With HSE, we obtain for a normal As-As bond with 2 extra F atoms near the Al2O3/GaAs(001) interface with As termination (d = 1.0 Å into GaAs, interface 1: upper As-term. GaAs(001)/Al2O3) (remark: one site in one model; the passivant doesn't stay bonded at the defect; the defect moves or rebonds away from this site; not checked against measurements) a passivation energy ΔE_pass w.r.t. molecular F2 at EF − E_VBM = Eg/2 in GaAs (< 0 if exothermic) of -9.36 eV and a passivation reaction energy (negative if exothermic) from 2 HF, releasing H2 (Fermi level at mid-gap of GaAs) of -3.55 eV.

With r²SCAN, we obtain for the Si_2Ge≡Ge• dangling bond with added F, near the SiO2/relaxed Si0.5Ge0.5(001) interface (0.6 angstroms inside the Si0.5Ge0.5 from interface 2) (remark: one site in one model; the site was built around H, so may be tight; a lower structure may be missing; not checked against measurements) a passivation energy ΔE_pass w.r.t. molecular F2 at EF − E_VBM = Eg/2 in Si0.5Ge0.5 (< 0 if exothermic) of -3.85 eV and an energy of passivation by HF with release of 1/2 H2 (exothermic if negative), Fermi level at mid-gap of Si0.5Ge0.5 of -1.03 eV.

With HISS, we obtain for a Si dangling bond (backed by two O and one Si) with added F near the interface of SiO2 on Si(001) (model 2) (depth in a-SiO2 = 0.9 Å, relative to interface 1) (remark: one site in one model; the defect moves or rebonds away from this site; the site was built around H, so may be tight; a lower structure may be missing; not checked against measurements) a defect passivation energy with chemical potentials set by F2 molecules (Fermi energy at Si midgap, negative if exothermic) of -4.65 eV and an energy of passivation by HF with elimination of 1/2 H2 (EF midway between the Si VBM and CBM, negative if exothermic) of -1.61 eV.

Calculations on an N dangling bond (backed by two Si) with added F near the interface of Si3N4 on Si(001) (1.4 Å into the amorphous Si3N4 from interface 2) with r²SCAN (remark: one site in one model; the site was built around H, so may be tight; a lower structure may be missing; not checked against measurements) yield a defect passivation energy with chemical potentials set by F2 molecules (Fermi energy at Si midgap, negative if exothermic) of -0.83 eV and an energy of passivation by HF with elimination of 1/2 H2 (EF midway between the Si VBM and CBM, negative if exothermic) of 1.99 eV.